| formula | symmetry | case | theory | E_vac − E_CBM [eV] |
|---|---|---|---|---|
| orthorhombic ordered Cd₀.₆Hg₀.₄S(100) surface | Imm2 | film thickness 8.3 Å | HSE06 | 4.27 |